Computed values

* MgCd₄ZnS₆ (P3m1), point defect Cuᵢ×, 36-atom cell, from the pure elements: LDA (remark: doubtful: it includes the strain energy of another functional's geometry) defect formation energy 1.90 eV
* K₃TaNb₂O₉ (Amm2), point defect Hᵢ×, 30-atom cell, from the pure elements: GGA-PBEsol defect formation energy 0.44 eV
* GeSi₉ (Cm), point defect Ge_{Si}× (site 2 of 9), 30-atom cell, Ge-rich: revTPSS (remark: doubtful: it includes the strain energy of another functional's geometry) defect formation energy 0.07 eV
* InGa₄Sb₅ (Cm), point defect Hᵢ×, 30-atom cell, from the pure elements: PBE+D3(BJ) (remark: doubtful: it includes the strain energy of another functional's geometry) defect formation energy 1.36 eV
* Ag3CuNi2Sn2 (Amm2), neutral Ni-on-Cu antisite, 32-atom cell, from the pure elements: GGA-PBEsol defect formation energy -0.11 eV
* WMoN₂ (P6₃/mmc), point defect Oᵢ×, 32-atom cell, from the pure elements: GGA-PBEsol defect formation energy 2.74 eV
* body-centered cubic metallic lithium, point defect V_{Li}×, 54-atom cell, from the pure elements: r²SCAN defect formation energy 0.60 eV [lab value: Li (bcc, Im-3m): vacancy formation energy = 0.48 eV]
* antimony tritelluride (Sb₂Te₃) (Immm), point defect V_{Sb}× (site 2 of 2), 30-atom cell, Te-rich: LDA (remark: doubtful: it includes the strain energy of another functional's geometry) defect formation energy 0.29 eV
* dipotassium selenide (K₂Se) (I4/mmm), point defect V_{K}×, under +1.5% of biaxial strain in the (001) plane, 24-atom cell, K-rich: GGA-PBEsol defect formation energy 2.81 eV
* WMoSeTe₃ (P3m1), point defect Oᵢ×, 24-atom cell, from the pure elements: LDA (remark: doubtful: it includes the strain energy of another functional's geometry) defect formation energy -1.21 eV
* PbB₂SnO₆ (R3̄), point defect Pb_{Sn}×, 40-atom cell, from the pure elements: PET-OMat-S (machine-learned potential) defect formation energy 2.58 eV
* calcium acetylide (CaC₂) (I4/mmm), point defect V_{C}×, 48-atom cell, Ca-rich: r²SCAN defect formation energy 2.96 eV
* Al₄PAs₂Sb (Pm), point defect Asᵢ×, 32-atom cell, from the pure elements: GGA-PBE defect formation energy 2.54 eV
* La3Al11 (C2/m), neutral Al vacancy (10-fold site), 28-atom cell, La-rich: r²SCAN defect formation energy 0.52 eV
* Li₂TaNbO₆ (Amm2), point defect Nb_{Li}×, 30-atom cell, from the pure elements: PET-OMat-S (machine-learned potential) defect formation energy 3.52 eV
* CsCl-type potassium bromide, point defect Hᵢ×, 32-atom cell, K-rich: LDA (remark: doubtful: it includes the strain energy of another functional's geometry) defect formation energy 2.05 eV
* In2O3 (R3m), neutral O vacancy (site 3 of 3), 35-atom cell, O-rich: r²SCAN defect formation energy 3.91 eV
* W2Se3Te (P3m1), neutral Te vacancy, 24-atom cell, from the pure elements: SCAN (remark: doubtful: it includes the strain energy of another functional's geometry) defect formation energy 2.13 eV
* InGa3Al2N6 (Cm), neutral Al vacancy (site 1 of 2), 36-atom cell, from the pure elements: WC (remark: doubtful: it includes the strain energy of another functional's geometry) defect formation energy 9.54 eV
* Ga₂AlN₃ (Imm2), point defect Oᵢ×, 30-atom cell, from the pure elements: GGA-PBE (remark: doubtful: it includes the strain energy of another functional's geometry) defect formation energy 1.86 eV
* antifluorite dimagnesium stannide, point defect V_{Mg}×, 24-atom cell, Sn-rich: GGA-PBEsol (remark: doubtful) defect formation energy 0.98 eV
* TaRe (Cmmm), point defect Re_{Ta}×, 32-atom cell, Re-rich: GGA-PBE (remark: doubtful: it includes the strain energy of another functional's geometry) defect formation energy 0.12 eV
* In₄PAs₂Sb (P3m1), point defect As_{Sb}×, 32-atom cell, from the pure elements: r2SCAN+D3(BJ) (remark: doubtful: it includes the strain energy of another functional's geometry) defect formation energy -0.42 eV
* Cd₃HgS₄ (P3m1), point defect V_{S}× (site 3 of 4), 32-atom cell, from the pure elements: PBE+D3 (remark: doubtful: it includes the strain energy of another functional's geometry) defect formation energy 3.32 eV
* SnGeSiN4 (P21/m), neutral Si-on-Ge antisite, 28-atom cell, from the pure elements: PET-OMat-S+D3(BJ) (machine-learned potential) defect formation energy -2.34 eV
* In₂GaAlN₄ (Pm), point defect V_{N}× (site 3 of 4), 32-atom cell, from the pure elements: PET-OMat-S (machine-learned potential) defect formation energy 1.96 eV
* WMoSe₄ (P6̄m2), point defect Se_{Mo}×, 24-atom cell, from the pure elements: vdW-DF-cx (remark: doubtful: it includes the strain energy of another functional's geometry) defect formation energy 5.23 eV
* Cd₃HgZnSe₅ (Cm), point defect V_{Cd}× (site 2 of 4), 40-atom cell, from the pure elements: PET-OMAD-S+D3(BJ) (machine-learned potential) defect formation energy 2.56 eV
* hafnium germanate (HfGeO₄) (Cmmm), point defect V_{Hf}×, 48-atom cell, from the pure elements: r²SCAN (remark: doubtful: it includes the strain energy of another functional's geometry) defect formation energy 16.96 eV
* BaCd2Sb2 (P-3m1), neutral Ba vacancy, 30-atom cell, from the pure elements: GGA-PBEsol (remark: doubtful: it includes the strain energy of another functional's geometry) defect formation energy 4.07 eV
* rhombohedral barium titanium oxide (R3m), point defect V_{Ba}×, 35-atom cell, from the pure elements: AM05 (remark: doubtful: it includes the strain energy of another functional's geometry) defect formation energy 8.88 eV
* low cristobalite (silicon dioxide), point defect V_{Si}×, 24-atom cell, Si-rich: MACE-MPA-0 (machine-learned potential) defect formation energy 15.99 eV